DFT results

Within r2SCAN-D4//ωB97X-D3(BJ), the gas-phase abstraction Cu(hfac)(cod) + H → Cu(cyclo[CH2CH2CHCHCH2CHCHCH])(hfac) + H2 (cod: 1,5-cyclooctadiene, hfac: hexafluoroacetylacetonate) (remark: the same calculation in ωB97M-V missed its lab check on transition metals' reaction enthalpies) is found to have a ΔH_rxn at 298 K of -91.1 kJ mol⁻¹.